First-principles data

1. hydrogenated amorphous silicon carbonitride (a-SiCN:H, 21 at.% H, Si46N32C26H28 cell), reaction Si-C + HF → Si-F + H-C of one molecule with one Si-C bond, at one 1.96 Å bond picked for a low transition state, with the attacked Si bonded to 1 N and 3 C, and the leaving C to 4 Si at angles of 85°, 110° and 132° to the bond, before the molecule comes: r2SCAN+rVV10 (remark: the glass is a bond-switching model) Bader charge on the attacked Si atom 2.73 e, net atomic charge of the leaving C from Bader analysis -2.64 e
2. a-SiO2, reaction Si-O + HBr → Si-Br + H-O of one molecule with one Si-O bond, IS, molecule beside a single 1.63 Å bond chosen for low E_TS, 4 O around the attacked Si and 2 Si around the leaving O, whose other bond lies at 122° to this one: r2SCAN+rVV10 (remark: a learned potential made the glass) Bader charge on the attacked Si atom 3.25 e, net atomic charge of the leaving O from Bader analysis -1.63 e, AIM charge on the bromine atom from the reactant molecule -0.15 e, Bader charge q(H) of the transferred atom 0.17 e